Simulation summary

GFN1-xTB (tight binding) gives AlB5As6 in #6 (biaxially strained by +3% in the (100) plane) an E(ε) − E(0) of 22.66 meV/atom and an average of the two in-plane principal stresses (tension taken as positive) of 7.992 GPa.